Computed values

Within r2SCAN+rVV10, the band of the Si-O stretch of OH bonded to Si (2 modes per cell) at the reacting site before the step O-H* + HfCl4 → O-HfCl3* + HCl on α-quartz SiO2(0001) with 9.7 geminal silanols per nm² (1.4 nm² cell) (remark: such values missed their lab check in r2SCAN+rVV10) is found to have an intensity-weighted centroid of the harmonic frequencies of 938 cm-1 and a harmonic frequency with H replaced by D of 942 cm-1.